Calculated properties

- gaseous Zr(O)H2, name: dihydridooxozirconium: PBE0-D3(BJ)//ωB97X-D3(BJ) (remark: not checked against measurements) vertical ionization energy 10.02 eV, adiabatic ionization energy (the cation is rearranged) 7.33 eV, vertical electron affinity 1.28 eV, adiabatic electron affinity 1.38 eV, anion vertical detachment energy 1.47 eV
- the gas-phase ion-pair formation e⁻ + Au(OH) → Au⁺ + OH⁻ + e⁻: ωB97M-V//ωB97X-D3(BJ) (remark: not checked against measurements) thermochemical threshold energy at 0 K 9.52 eV